Calculated properties

Formula & Space group & Case & Theory & Result \\
\hline
FeB-type LaSi & Pnma & (001) surface, 8.9 Å film & PBE+D3 & density of states N(E) averaged over approximately E$_F$ ± 0.2 eV 0.896 states/eV per atom \\
MoCrSi$_2$ & No. 4 & - & PBE & density of states N(E) averaged over approximately E$_F$ ± 0.2 eV 0.777 states/eV per atom; spin polarization around the Fermi energy 14.35 %; highest spin moment of any atom 1.060 μ_B \\